TiNbWAl5 (P4/mmm), point defect Fe_{W}, site fraction 1/4
functional: r²SCAN
substitution energy: -0.77 eV

Ta2GaC MAX phase (P63/mmc), Re substituting for Ta, 1 in 16
functional: LDA
remark: doubtful: it includes the strain energy of another functional's geometry
substitution energy: 1.69 eV

Cd2Zn2SeTe3 (P3m1), I substituting for Te (site 2 of 3), 1 in 12
functional: HSE
substitution energy: 0.98 eV

In6As5Sb (P-1), Se substituting for As (site 2 of 3), 1 in 10
functional: r²SCAN+D3(BJ)
substitution energy: -1.06 eV

In4Al3P3As4 (Cm), point defect Ge_{Al} (site 2 of 3), site fraction 1/9
functional: LDA
remark: doubtful: it includes the strain energy of another functional's geometry
substitution energy: 1.70 eV

pyrite-type magnesium dioxide, point defect Bi_{Mg}, site fraction 1/16
functional: GGA-PBEsol
substitution energy: 4.82 eV

Mo3B2 (P4/mbm), point defect Ga_{Mo} (6-fold site), site fraction 1/18
functional: MACE-MPA-0 (machine-learned potential)
substitution energy: 1.64 eV

Sc5Si3 (P63/mcm), point defect Mo_{Sc} (15-fold site), site fraction 1/20
functional: PET-OMat-S (machine-learned potential)
substitution energy: 1.45 eV

Zr2Co3Si5 (C2/c), point defect Ge_{Si} (site 1 of 3), site fraction 1/20
functional: MACE-MPA-0 (machine-learned potential)
substitution energy: 0.72 eV

ordered Sr0.5Ca1.5Zn (P4mm), point defect Al_{Zn} (next to 4 Ca and 4 Sr), site fraction 1/8
functional: PET-OMat-S (machine-learned potential)
substitution energy: 0.12 eV

Fe3Co5 (P4mm), point defect Ru_{Co} (site 1 of 5), site fraction 1/20
functional: r²SCAN+rVV10
remark: doubtful: it includes the strain energy of another functional's geometry
substitution energy: 0.59 eV

Ba2LaRuO6 (P-1), point defect Rb_{Ba}, site fraction 1/6
functional: MACE-MPA-0+D3(BJ) (machine-learned potential)
remark: not the ground state
substitution energy: 2.95 eV